Relaxed structures from a DFT study of a Ga vacancy near the interface of HfO2 on GaN(0001)

They can include metastable forms and reference structures, such as a clean host or a free molecule. Learned potentials proposed many of the starting structures, and made any amorphous part.

A periodic cell (Ga74H4Hf36N75O73, charge +1), relaxed in r2SCAN:
262
Lattice="11.4785 0 0 -0.4415 11.47 0 0.3635 -0.1144 23.3649" pbc="T T T"
N 8.903 2.6 0.043
N 6.722 0.428 0.078
N 0.575 1.626 0.119
N 5.76 3.411 0.062
N 2.549 4.006 0.139
N 10.954 4.733 0.143
N 4.875 6.396 0.139
N 10.269 7.873 0.081
N 0.99 10.271 0.11
N 1.846 7.046 0.194
N 7.011 8.633 0.204
N 4.161 9.352 0.198
N 3.646 1.006 0.3
N 8.006 5.643 0.259
N 9.329 10.942 0.3
Ga 4.354 4.584 0.729
Ga 0.555 8.451 0.704
Ga 8.835 9.082 0.687
Ga 2.793 10.615 0.731
Ga 8.479 0.851 0.791
Ga 5.38 1.644 0.831
Ga 10.689 2.922 0.769
Ga 7.532 3.796 0.766
Ga 1.234 5.281 0.817
Ga 9.827 6.121 0.817
Ga 5.844 10.09 0.819
Ga 2.236 2.225 0.89
Ga 6.637 6.86 0.95
Ga 3.555 7.628 0.921
Ga -0.338 11.415 0.952
N 8.459 0.764 2.748
N 7.558 3.813 2.739
N 4.428 4.576 2.724
N 0.502 8.402 2.707
N 8.884 9.144 2.696
N 2.72 10.687 2.728
N 5.36 1.547 2.77
N 2.254 2.259 2.822
N 10.658 3 2.764
N 1.336 5.319 2.777
N 9.766 6.105 2.773
N 6.66 6.859 2.849
N 3.568 7.63 2.843
N 5.823 9.987 2.77
N -0.384 11.43 2.853
Ga 6.695 0.285 3.412
Ga 3.599 0.987 3.403
Ga 8.885 2.537 3.401
Ga 5.781 3.332 3.385
Ga 2.68 4.057 3.395
Ga 11.061 4.794 3.4
Ga 8.012 5.578 3.413
Ga 4.884 6.331 3.417
Ga 1.772 7.108 3.388
Ga 10.211 7.901 3.367
Ga 7.132 8.682 3.38
Ga 4.053 9.448 3.37
Ga 0.972 10.155 3.399
Ga 9.306 10.916 3.396
Ga 0.488 1.752 3.455
N 5.778 3.306 5.343
N 10.196 7.88 5.344
N 7.13 8.662 5.334
N 4.038 9.434 5.316
N 6.681 0.251 5.357
N 3.585 0.992 5.359
N 0.484 1.75 5.402
N 8.869 2.523 5.367
N 2.686 4.051 5.363
N 11.069 4.801 5.378
N 8.005 5.569 5.362
N 4.905 6.345 5.368
N 1.782 7.096 5.37
N 0.937 10.151 5.359
N 9.317 10.924 5.354
Ga 6.7 6.879 5.94
Ga 3.574 7.662 5.882
Ga 8.446 0.728 6.003
Ga 5.354 1.514 5.988
Ga 2.259 2.259 6.002
Ga 10.628 3.017 6.019
Ga 7.539 3.791 6.003
Ga 4.45 4.556 5.984
Ga 1.354 5.296 5.978
Ga 9.759 6.101 5.995
Ga 0.461 8.389 5.989
Ga 8.883 9.152 6.017
Ga 5.798 9.928 5.977
Ga 2.701 10.672 5.991
Ga 11.083 11.421 6
N 3.559 7.682 7.836
N 5.355 1.512 7.936
N 4.442 4.601 7.945
N 6.71 6.887 7.892
N 5.795 9.908 7.91
N 2.677 10.65 7.922
N 8.452 0.7 7.955
N 2.259 2.268 7.958
N 10.624 3.008 7.988
N 7.517 3.78 7.969
N 1.349 5.291 8.031
N 9.744 6.095 7.958
N 0.468 8.348 7.998
N 8.905 9.141 7.978
N 11.09 11.407 7.957
Ga 4.905 6.445 8.327
Ga 1.855 7.101 8.312
Ga 3.593 0.951 8.541
Ga 6.67 0.205 8.579
Ga 0.495 1.714 8.581
Ga 8.835 2.479 8.581
Ga 5.725 3.299 8.612
Ga 2.728 4.024 8.631
Ga 11.005 4.803 8.597
Ga 7.971 5.575 8.562
Ga 7.121 8.675 8.598
Ga 4.038 9.427 8.64
Ga 0.936 10.145 8.619
Ga 10.173 7.852 8.683
Ga 9.34 10.914 8.651
N 4.961 6.564 10.268
N 3.6 0.906 10.447
N 6.692 0.192 10.513
N 0.466 1.672 10.544
N 8.805 2.463 10.547
N 7.936 5.542 10.507
N 7.12 8.676 10.543
N 4.055 9.413 10.501
N 5.647 3.292 10.575
N 2.611 3.898 10.628
N 10.969 4.788 10.592
N 0.915 10.071 10.564
N 9.353 10.906 10.622
N 10.142 7.821 10.654
N 3.94 6.083 10.752
Ga 1.301 5.184 10.967
Ga 5.345 1.419 11.134
Ga 2.271 2.063 11.098
Ga 10.592 2.95 11.052
Ga 7.446 3.754 11.06
Ga 6.723 6.91 11.108
Ga 2.741 10.556 11.127
Ga 8.405 0.648 11.181
Ga 5.709 9.896 11.219
Ga 9.62 6.065 11.342
Ga 8.827 9.154 11.348
Ga 11.113 11.376 11.308
Ga 0.331 8.431 11.365
Ga 4.286 4.28 11.601
O 1.285 6.778 11.795
O 5.42 1.282 12.944
O 2.524 2.073 12.925
O 10.579 2.825 12.913
O 7.453 3.645 12.916
O 6.304 6.833 12.88
H 8.81 9.219 12.905
O 2.587 10.913 12.919
O 8.339 0.638 13.106
O 9.003 6.158 13.112
O 5.768 9.933 13.096
O 0.372 0.099 13.156
O 0.468 8.774 13.191
O 4.66 4.284 13.379
O 3.317 8.012 13.417
Hf 8.817 2.491 13.908
Hf 1.602 7.183 13.86
Hf 0.753 2.015 13.953
Hf 3.949 0.858 14.104
Hf 6.747 5.229 14.117
Hf 5.12 8.086 14.149
Hf 1.252 10.265 14.402
O 0.01 5.96 14.546
Hf 6.949 10.986 14.579
O 1.556 3.66 14.735
O 5.101 6.225 14.876
O 8.797 4.202 15.009
Hf 9.553 6.254 15.03
O 6.837 8.959 14.997
O 1.888 0.958 15.253
Hf 3.971 4.507 15.321
O 3.089 10.597 15.29
O 10.463 1.903 15.357
O 2.514 6.007 15.357
O 5.733 0.312 15.535
O 1.424 8.335 15.55
O 7.846 1.79 15.613
O 4.16 2.354 15.643
O 7.581 6.41 15.729
O 6.019 4.103 15.785
O -0.117 10.266 15.86
O 8.557 10.672 15.882
Hf 0.774 4.853 16.149
O 4.273 8.428 16.204
O 9.753 7.956 16.255
Hf 10.621 0.197 16.662
Hf 6.11 2.127 16.743
O 10.074 5.229 16.748
Hf 7.781 8.669 16.705
Hf 9.353 3.166 16.872
Hf 4.309 10.378 16.878
O 2.563 4.065 17.024
Hf 2.899 7.205 17.023
Hf 2.571 1.918 17.062
O 4.48 5.616 17.178
Hf 0.023 8.648 17.197
O 6.328 10.073 17.199
O 11.444 3.526 17.439
O 0.776 6.501 17.405
Hf 6.638 5.46 17.479
O 7.526 3.497 17.628
O 0.858 1.135 17.675
O 3.548 0.348 17.86
O 9.778 1.504 18.03
O 6.732 7.459 18.035
O 2.006 8.887 17.974
O 10.605 10.248 18.179
O 6.162 0.831 18.329
O 4.347 2.672 18.277
O 8.496 5.909 18.639
Hf 10.485 5.711 18.713
O 8.263 9.428 18.698
Hf 3.661 4.579 18.821
O 4.491 9.827 18.902
O 3.042 6.619 19.029
O 10.698 7.698 19.092
Hf 11.509 2.327 19.16
O 5.739 4.838 19.243
Hf 6.475 10.478 19.199
O 1.925 3.257 19.371
O 10.107 3.856 19.515
Hf 4.408 0.986 19.71
Hf 7.939 7.519 19.808
Hf 2.91 8.921 19.768
Hf 9.716 10.446 19.952
O 11.462 0.58 20.288
O 8.447 0.14 20.409
O 6.519 8.896 20.516
O 2.529 10.715 20.511
O 5.6 2.421 20.741
O 5.846 -0.008 20.79
O 1.473 7.952 20.932
O 3.812 4.656 20.974
O 9.919 6 20.959
O 9.132 8.698 20.997
O 2.856 1.595 21.12
O 1.194 5.279 21.062
O 4.08 7.857 21.072
O 7.936 3.452 21.21
Hf 6.09 4.352 21.156
O 6.872 6.391 21.195
O 11.246 9.85 21.208
O 11.523 2.865 21.266
Hf 10.943 7.795 21.281
Hf 7.2 1.319 21.501
Hf 1.978 3.408 21.501
Hf 2.687 6.434 21.524
Hf 1.466 -0.038 21.591
Hf 9.934 4.031 21.583
Hf 5.786 8.001 22.1
H 8.233 5.769 22.636
H 3.982 1.008 22.651
H 9.776 10.858 22.652

A periodic cell (Ga74H4Hf36N75O73, net moment 3 μB), relaxed in r2SCAN:
262
Lattice="11.4785 0 0 -0.4415 11.47 0 0.3635 -0.1144 23.3649" pbc="T T T"
N 6.72 0.407 0.084
N 8.948 2.589 0.072
N 5.782 3.352 0.079
N 2.567 3.961 0.108
N 10.982 4.715 0.143
N 4.899 6.359 0.106
N 1.836 7.015 0.121
N 10.251 7.865 0.098
N 0.996 10.242 0.109
N 0.565 1.571 0.177
N 6.998 8.623 0.207
N 4.167 9.332 0.214
N 8.013 5.624 0.265
N 9.328 10.914 0.325
N 3.67 0.961 0.366
Ga 4.373 4.549 0.708
Ga 0.56 8.418 0.691
Ga 8.814 9.066 0.715
Ga 8.484 0.833 0.777
Ga 10.733 2.899 0.804
Ga 7.549 3.774 0.771
Ga 1.266 5.254 0.786
Ga 9.839 6.099 0.817
Ga 5.84 10.066 0.837
Ga 2.798 10.578 0.758
Ga 5.394 1.606 0.872
Ga 2.245 2.186 0.882
Ga 6.63 6.845 0.933
Ga 3.557 7.587 0.87
Ga -0.338 11.368 0.984
N 8.473 0.749 2.748
N 7.581 3.8 2.747
N 4.448 4.556 2.713
N 0.518 8.377 2.701
N 8.887 9.123 2.718
N 5.382 1.524 2.804
N 2.27 2.24 2.822
N 10.681 2.989 2.78
N 1.361 5.305 2.754
N 9.782 6.088 2.773
N 6.669 6.839 2.842
N 3.581 7.603 2.806
N 5.829 9.961 2.795
N 2.732 10.651 2.757
N -0.373 11.4 2.881
Ga 6.717 0.259 3.422
Ga 3.611 0.964 3.399
Ga 8.907 2.521 3.402
Ga 5.803 3.319 3.383
Ga 2.698 4.042 3.388
Ga 11.089 4.787 3.4
Ga 8.027 5.572 3.417
Ga 4.891 6.317 3.415
Ga 1.801 7.09 3.388
Ga 10.229 7.881 3.373
Ga 7.136 8.651 3.397
Ga 4.061 9.401 3.392
Ga 0.984 10.124 3.416
Ga 9.311 10.898 3.406
Ga 0.507 1.734 3.456
N 5.814 3.29 5.34
N 10.221 7.871 5.349
N 6.71 0.225 5.367
N 3.607 0.975 5.354
N 0.502 1.746 5.4
N 8.906 2.513 5.37
N 2.707 4.045 5.35
N 11.097 4.802 5.369
N 8.024 5.575 5.371
N 4.916 6.336 5.369
N 1.818 7.096 5.361
N 7.142 8.635 5.356
N 4.052 9.387 5.36
N 0.956 10.144 5.373
N 9.33 10.912 5.364
Ga 8.47 0.725 6.01
Ga 5.377 1.494 5.963
Ga 2.28 2.252 5.979
Ga 10.665 3.028 6.029
Ga 7.581 3.789 5.989
Ga 4.478 4.545 5.968
Ga 1.382 5.311 5.997
Ga 9.789 6.09 6.005
Ga 6.694 6.856 5.983
Ga 3.586 7.61 5.98
Ga 0.497 8.369 6.007
Ga 8.899 9.136 6.017
Ga 5.82 9.905 5.985
Ga 2.723 10.661 5.984
Ga 11.099 11.422 5.994
N 5.388 1.472 7.907
N 2.284 2.253 7.928
N 7.588 3.786 7.945
N 4.49 4.537 7.909
N 6.697 6.863 7.941
N 5.815 9.894 7.936
N 2.716 10.66 7.933
N 11.542 -0.032 7.951
N 8.474 0.711 7.965
N 10.676 3.036 8.005
N 1.39 5.314 7.968
N 9.789 6.089 7.973
N 3.587 7.602 7.971
N 0.492 8.373 7.968
N 8.901 9.143 7.979
Ga 3.622 0.981 8.537
Ga 5.811 3.252 8.53
Ga 2.735 4.031 8.547
Ga 4.927 6.322 8.53
Ga 6.699 0.199 8.58
Ga 0.535 1.737 8.594
Ga 8.897 2.493 8.581
Ga 11.105 4.833 8.643
Ga 8.013 5.582 8.578
Ga 1.822 7.105 8.584
Ga 10.203 7.869 8.646
Ga 7.134 8.646 8.625
Ga 4.049 9.39 8.554
Ga 0.944 10.169 8.568
Ga 9.359 10.917 8.641
N 5.104 6.132 10.441
N 6.715 0.189 10.527
N 3.642 0.996 10.463
N 5.827 3.212 10.458
N 2.772 4.016 10.491
N 8.001 5.571 10.529
N 1.573 7.046 10.537
N 4.098 9.625 10.476
N 0.93 10.195 10.51
N 0.564 1.755 10.568
N 8.897 2.475 10.552
N 10.18 7.872 10.608
N 7.131 8.668 10.582
N 9.382 10.927 10.608
N 11.113 4.845 10.662
Ga 2.362 2.245 11.144
Ga 10.673 3.015 11.082
Ga 7.552 3.773 11.056
Ga 2.675 10.719 11.124
Ga 8.452 0.668 11.18
Ga 5.401 1.456 11.171
Ga 4.525 4.446 11.162
Ga 1.485 5.228 11.196
Ga 6.718 6.9 11.179
Ga 0.435 8.485 11.181
Ga 11.572 -0.016 11.275
Ga 9.714 6.109 11.317
Ga 5.822 9.927 11.301
Ga 8.883 9.16 11.357
O 10.593 2.806 12.93
O 7.506 3.688 12.92
H 8.841 9.246 12.905
O 2.487 11.049 12.889
O 5.363 1.277 12.972
O 2.492 2.393 13.024
O 4.806 4.213 12.975
O 2.09 5.293 12.969
O 6.361 6.913 12.98
O 0.542 8.638 13.034
O 0.327 0.093 13.136
O 8.307 0.624 13.092
O 9.208 6.246 13.073
O 5.657 9.957 13.13
O 3.26 8.078 13.363
Hf 8.806 2.485 13.913
Hf 1.593 7.101 13.892
Hf 0.691 1.94 14.008
Hf 6.461 5.133 14.1
Hf 3.913 0.842 14.192
Hf 5.051 8.06 14.182
Hf 3.363 4.369 14.388
Hf 1.242 10.188 14.366
O 4.696 6.046 14.616
Hf 6.867 11.096 14.627
O 11.428 5.986 14.695
Hf 9.443 6.209 15.018
O 6.764 9.038 15
O 8.936 4.127 15.052
O 1.88 0.823 15.168
O 1.487 3.431 15.205
O 3.087 10.479 15.201
O 10.451 1.859 15.372
O 7.747 1.73 15.522
O 3.978 2.547 15.47
O 2.407 5.939 15.456
O 1.398 8.29 15.536
O 5.57 0.409 15.559
O 7.429 6.347 15.582
O 6.018 4.117 15.777
O 11.317 10.195 15.804
O 8.532 10.738 15.866
O 9.679 7.962 16.233
O 4.283 8.404 16.174
Hf 0.685 4.972 16.328
Hf 10.687 0.191 16.684
Hf 6.004 2.244 16.711
Hf 7.807 8.856 16.653
Hf 9.356 3.159 16.907
O 9.958 5.271 16.865
Hf 4.204 10.412 16.88
Hf 2.965 7.161 17.024
Hf 2.509 2.223 17.055
Hf -0.022 8.607 17.182
O 6.24 10.193 17.165
O 4.646 5.876 17.313
O 2.423 4.354 17.371
Hf 6.676 5.485 17.424
O 0.828 1.215 17.551
O 7.526 3.469 17.591
O 11.375 3.617 17.61
O 0.677 6.595 17.559
O 3.541 0.531 17.723
O 6.889 7.522 17.919
O 2.028 8.917 17.9
O 9.784 1.455 18.048
O 4.426 2.846 18.109
O 10.63 10.226 18.202
O 6.108 0.938 18.358
O 8.203 9.593 18.674
Hf 3.824 4.748 18.794
O 8.414 5.811 18.82
Hf 10.397 5.64 18.861
O 4.421 9.865 18.873
O 3.066 6.739 19.085
O 10.366 7.673 19.14
Hf 11.518 2.274 19.192
Hf 6.386 10.59 19.182
O 2.13 2.71 19.323
O 5.864 4.87 19.253
Hf 4.319 1.164 19.629
O 10.063 3.736 19.637
Hf 7.94 7.609 19.706
Hf 2.845 8.963 19.733
Hf 9.64 10.498 19.96
O 11.394 0.586 20.322
O 8.357 0.195 20.44
O 6.445 8.936 20.443
O 2.341 10.754 20.367
O 5.54 2.529 20.696
O 1.346 5.127 20.7
O 5.707 0.081 20.759
O 1.332 7.913 20.84
O 3.89 4.718 20.955
O 9.028 8.778 21.032
O 10.063 5.911 21.081
O 3.994 7.938 21.134
Hf 6.149 4.434 21.157
O 6.904 6.474 21.173
O 11.167 9.885 21.248
O 11.672 2.867 21.293
O 7.926 3.44 21.273
Hf 10.825 7.852 21.304
O 2.956 1.507 21.35
Hf 2.137 3.359 21.422
Hf 2.619 6.451 21.392
Hf 7.084 1.363 21.509
Hf 1.429 -0.029 21.626
Hf 9.983 3.937 21.666
Hf 5.786 8.024 22.046
H 8.274 5.75 22.638
H 3.993 0.951 22.712
H 9.797 10.798 22.678

A periodic cell (Ga74H4Hf36N75O73, charge +4, net moment 1 μB), relaxed in r2SCAN:
262
Lattice="11.4785 0 0 -0.4415 11.47 0 0.3635 -0.1144 23.3649" pbc="T T T"
N 8.9 2.581 0.035
N 6.72 0.406 0.069
N 0.574 1.604 0.105
N 5.757 3.383 0.064
N 10.964 4.719 0.143
N 4.882 6.368 0.132
N 10.272 7.86 0.073
N 0.991 10.252 0.108
N 2.547 3.985 0.153
N 1.85 7.03 0.209
N 7.012 8.61 0.205
N 4.166 9.325 0.211
N 3.648 0.977 0.306
N 8.014 5.621 0.251
N 9.328 10.92 0.3
Ga 4.355 4.558 0.731
Ga 0.557 8.434 0.702
Ga 8.833 9.062 0.685
Ga 2.795 10.587 0.728
Ga 8.478 0.829 0.781
Ga 5.381 1.614 0.833
Ga 10.689 2.902 0.756
Ga 7.532 3.774 0.762
Ga 1.238 5.265 0.827
Ga 9.833 6.107 0.813
Ga 5.851 10.069 0.821
Ga 2.237 2.196 0.883
Ga 6.639 6.837 0.947
Ga 3.566 7.6 0.929
Ga -0.341 11.392 0.945
N 8.464 0.734 2.745
N 7.566 3.786 2.739
N 4.439 4.545 2.735
N 0.509 8.37 2.719
N 8.888 9.113 2.697
N 2.733 10.652 2.734
N 5.369 1.512 2.776
N 2.26 2.224 2.819
N 10.665 2.972 2.757
N 1.345 5.293 2.793
N 9.772 6.077 2.773
N 5.833 9.953 2.778
N -0.38 11.403 2.849
N 6.666 6.827 2.856
N 3.58 7.594 2.865
Ga 6.707 0.25 3.407
Ga 3.607 0.956 3.392
Ga 0.492 1.724 3.442
Ga 8.893 2.506 3.386
Ga 5.795 3.295 3.374
Ga 2.688 4.02 3.377
Ga 11.064 4.763 3.388
Ga 8.021 5.548 3.408
Ga 4.899 6.295 3.422
Ga 1.782 7.079 3.389
Ga 10.212 7.871 3.359
Ga 7.141 8.648 3.376
Ga 4.066 9.415 3.367
Ga 0.979 10.131 3.378
Ga 9.31 10.885 3.384
N 5.799 3.257 5.345
N 10.196 7.843 5.346
N 7.143 8.617 5.346
N 4.06 9.39 5.337
N 0.95 10.126 5.344
N 6.699 0.199 5.364
N 3.599 0.954 5.363
N 0.493 1.718 5.399
N 8.88 2.486 5.362
N 2.7 4.006 5.355
N 11.08 4.766 5.379
N 8.019 5.535 5.372
N 4.925 6.299 5.409
N 1.801 7.061 5.42
N 9.326 10.883 5.353
Ga 6.73 6.842 5.945
Ga 3.603 7.623 5.871
Ga 0.452 8.376 5.945
Ga 8.464 0.693 5.986
Ga 5.374 1.464 5.97
Ga 2.266 2.22 5.983
Ga 10.635 2.981 6.003
Ga 7.559 3.754 5.995
Ga 4.462 4.487 5.95
Ga 1.367 5.234 5.952
Ga 9.775 6.063 5.992
Ga 8.889 9.118 6.018
Ga 5.827 9.881 5.976
Ga 2.711 10.633 5.956
Ga 11.09 11.388 5.973
N 5.381 1.439 7.931
N 4.461 4.511 7.943
N 6.711 6.835 7.946
N 3.595 7.596 7.918
N 5.826 9.832 7.943
N 2.7 10.586 7.908
N 11.105 11.366 7.939
N 8.471 0.66 7.951
N 2.272 2.23 7.955
N 10.635 2.973 7.982
N 7.539 3.746 7.968
N 9.767 6.049 7.971
N 0.467 8.333 7.963
N 8.9 9.098 7.999
N 1.39 5.239 8.052
Ga 1.814 7.063 8.142
Ga 4.941 6.304 8.214
Ga 3.599 0.905 8.478
Ga 0.497 1.674 8.543
Ga 4.058 9.374 8.549
Ga 6.709 0.141 8.55
Ga 8.849 2.441 8.568
Ga 5.766 3.228 8.59
Ga 11.045 4.756 8.582
Ga 7.994 5.529 8.584
Ga 0.945 10.114 8.588
Ga 9.358 10.881 8.633
Ga 2.762 3.966 8.655
Ga 10.191 7.817 8.652
Ga 7.147 8.599 8.669
N 3.599 0.849 10.389
N 4.655 6.543 10.443
N 6.733 0.065 10.518
N 0.476 1.639 10.504
N 8.809 2.415 10.542
N 5.714 3.169 10.522
N 8.002 5.493 10.523
N 4.128 9.525 10.488
N 0.942 10.037 10.541
N 11.047 4.707 10.598
N 10.196 7.789 10.623
N 7.198 8.603 10.648
N 9.39 10.909 10.614
N 2.77 3.908 10.678
Ga 5.389 1.285 10.991
Ga 2.25 2.038 11.039
Ga 10.591 2.883 11.038
Ga 7.461 3.716 11.059
Ga 1.35 5.052 11.078
Ga 8.433 0.624 11.21
Ga 2.685 10.592 11.151
Ga 9.771 5.995 11.272
Ga 0.379 8.387 11.328
Ga 5.846 9.824 11.343
Ga 11.143 11.363 11.308
N 4.082 6.377 11.363
Ga 8.958 9.185 11.357
Ga 7.328 6.945 11.559
O 1.387 6.746 11.716
Ga 4.39 3.522 11.933
O 5.048 1.761 12.742
O 2.447 2.189 12.867
O 10.542 2.817 12.894
O 7.387 3.67 12.914
O 8.891 6.366 12.944
O 6.208 6.863 12.945
H 8.92 9.245 12.912
O 2.591 10.982 12.914
O 0.377 0.117 13.145
O 8.242 0.67 13.125
O 0.484 8.781 13.139
O 5.672 10.063 13.16
O 4.649 4.445 13.443
O 3.305 8.086 13.384
Hf 1.602 7.208 13.846
Hf 8.777 2.529 13.915
Hf 0.71 2.045 13.964
Hf 3.898 0.895 14.161
Hf 6.642 5.223 14.175
Hf 5.057 8.149 14.268
Hf 1.24 10.267 14.405
O 11.431 5.998 14.455
Hf 6.965 11.024 14.698
O 1.503 3.677 14.764
O 8.732 4.279 14.944
O 5.044 6.293 14.954
Hf 9.498 6.331 14.976
O 6.87 8.979 14.95
O 1.958 0.992 15.194
O 3.09 10.594 15.275
O 10.447 1.977 15.357
Hf 3.91 4.572 15.405
O 2.459 6.052 15.355
O 5.674 0.423 15.454
O 1.392 8.369 15.517
O 7.832 1.827 15.626
O 4.115 2.429 15.634
O 7.551 6.462 15.716
O 5.974 4.155 15.832
O -0.098 10.336 15.863
O 8.586 10.699 15.891
Hf 0.706 4.916 16.127
O 9.736 7.997 16.197
O 4.244 8.48 16.231
Hf 10.617 0.245 16.689
O 10.033 5.305 16.669
Hf 7.771 8.671 16.7
Hf 6.068 2.184 16.779
Hf 9.318 3.216 16.872
Hf 4.291 10.453 16.896
O 2.499 4.128 17.042
Hf 2.565 1.987 17.085
Hf 2.855 7.237 17.057
O 6.331 10.151 17.101
O 4.43 5.655 17.209
Hf -0.002 8.681 17.203
O 0.752 6.555 17.372
O 11.368 3.688 17.529
Hf 6.608 5.503 17.52
O 0.812 1.25 17.602
O 7.497 3.524 17.631
O 3.501 0.389 17.872
O 9.756 1.572 18.02
O 6.708 7.501 18.035
O 1.967 8.914 17.983
O 4.354 2.725 18.238
O 10.588 10.29 18.173
O 6.091 0.812 18.279
O 8.472 5.925 18.609
Hf 10.459 5.701 18.701
O 8.244 9.454 18.674
Hf 3.626 4.61 18.857
O 4.491 9.798 18.859
O 3.001 6.643 19.04
O 10.662 7.707 19.058
Hf 11.48 2.377 19.18
Hf 6.457 10.484 19.181
O 5.711 4.873 19.257
O 1.937 3.222 19.361
O 10.052 3.869 19.555
Hf 4.379 1.022 19.739
Hf 7.945 7.539 19.813
Hf 2.897 8.943 19.783
Hf 9.699 10.48 19.955
O 11.467 0.603 20.262
O 8.421 0.162 20.382
O 6.516 8.913 20.512
O 2.543 10.743 20.512
O 5.591 2.441 20.724
O 5.832 0.007 20.758
O 9.903 6.026 20.935
O 1.458 7.968 20.939
O 3.798 4.668 20.989
O 1.2 5.279 21.038
O 9.123 8.729 20.989
O 2.856 1.612 21.143
O 4.07 7.867 21.069
O 7.913 3.465 21.227
Hf 6.078 4.373 21.18
O 6.877 6.402 21.184
O 11.236 9.874 21.196
O 11.51 2.886 21.267
Hf 10.928 7.814 21.275
Hf 7.188 1.335 21.503
Hf 1.967 3.419 21.525
Hf 2.671 6.452 21.534
Hf 1.458 -0.022 21.594
Hf 9.912 4.049 21.604
Hf 5.785 8 22.095
H 8.23 5.766 22.634
H 3.988 0.979 22.657
H 9.779 10.826 22.652
